When Cu2ZnGeTe3S (Cm, monoclinic) is calculated with r2SCAN, the density ρ is 5.690 g/cc, the mean distance to the closest neighbouring atom is 2.404 Å, the lattice parameter a is 8.228 Å, the b is 8.303 Å, the cell parameter along the c axis is 7.087 Å and the angle β between the conventional lattice vectors a and c is 124.9 °.
We ran r2SCAN on Ta4RhAu3 (I4/mmm, tetragonal) and found that its density ρ is 17.57 g/cc, its mean distance to the closest neighbouring atom is 2.829 Å, its lattice parameter a is 5.658 Å, its cell parameter along the c axis is 8.369 Å, its mean nearest-neighbour (NN) distance of rhodium for a coordination number of 12 is 2.873 Å and its mean nearest-neighbour (NN) distance of gold for a coordination number of 12 is 2.873 Å.
We ran r2SCAN on Sc3PtNi2 (P4/mmm, tetragonal) and found that its density ρ is 7.587 g/cc, its mean distance to the closest neighbouring atom is 2.749 Å, its lattice parameter a is 3.193 Å, its cell parameter along the c axis is 9.604 Å and its mean distance between the platinum site and the 14 closest atoms is 2.986 Å.
We ran PBEsol on NdIrSi3 (I4mm) and found that its density ρ is 8.141 g/cc, its mean distance to the closest neighbouring atom is 2.494 Å, its lattice parameter a is 4.184 Å, its cell parameter along the c axis is 9.805 Å and its mean distance between the iridium site and the 5 closest atoms is 2.355 Å.
When Ca3CuAl3Sn2 (P-62m, hexagonal) is calculated with r2SCAN, the density ρ is 4.087 g/cc, the mean distance to the closest neighbouring atom is 2.855 Å, the lattice parameter a is 7.266 Å, the cell parameter along the c axis is 4.463 Å and the mean distance between the copper site and the 9 closest atoms is 2.819 Å.
When BaCdBiF (P4/nmm, tetragonal) is calculated with r2SCAN, the density ρ is 7.355 g/cc, the mean distance to the closest neighbouring atom is 2.852 Å, the lattice parameter a is 4.683 Å and the mean distance between the cadmium site and the 8 closest atoms is 3.159 Å.
When VSiO2 (R-3m, rhombohedral) is calculated with r2SCAN, the density ρ is 4.788 g/cc, the mean distance to the closest neighbouring atom is 1.848 Å, the lattice parameter a is 2.696 Å, the cell parameter along the c axis is 18.35 Å and the mean distance between the silicon site and the 2 closest atoms is 1.795 Å.
When In5GaAsP3Sb2 (P1) is calculated with r2SCAN, the density ρ is 5.204 g/cc, the mean distance to the closest neighbouring atom is 2.555 Å, the lattice parameter a is 6.078 Å, the b is 6.079 Å, the cell parameter along the c axis is 9.602 Å and the mean nearest-neighbour (NN) distance of phosphorus for a coordination number of 4 is 2.551 Å.
When Fr2Rb3KH6 (Cm) is calculated with r2SCAN, the density ρ is 3.612 g/cc, the mean distance to the closest neighbouring atom is 3.003 Å, the lattice parameter a is 22.56 Å, the b is 4.316 Å, the cell parameter along the c axis is 7.481 Å and the angle β between the conventional lattice vectors a and c is 109.3 °.
We ran HSE06 on RhPS (P213, cubic) and found that its density ρ is 6.183 g/cc, its mean distance to the closest neighbouring atom is 2.208 Å, its lattice parameter a is 5.628 Å and its mean nearest-neighbour (NN) distance of rhodium for a coordination number of 6 is 2.363 Å. As measured, RhPS (pyrite type) has a density of 6.14 g/cm³ (298 K, X-ray density).
We ran r2SCAN on ZrSiO4 (zirconium silicate) (P4/nbm, tetragonal) and found that its density ρ is 5.202 g/cc, its mean distance to the closest neighbouring atom is 1.751 Å, its lattice parameter a is 5.096 Å, its cell parameter along the c axis is 4.507 Å and its mean distance between the zirconium site and the 6 closest atoms is 2.211 Å. When ZrSiO4 (phase not stated) is measured, the density is 4.7 g/cm³.
We ran r2SCAN on ZrMn2Ti3Nb3Au3 (Cmm2, orthorhombic) and found that its density ρ is 9.746 g/cc, its mean distance to the closest neighbouring atom is 2.745 Å, its lattice parameter a is 4.661 Å, its b is 14.09 Å, its cell parameter along the c axis is 6.302 Å and its mean nearest-neighbour (NN) distance of manganese for a coordination number of 14 is 3.003 Å.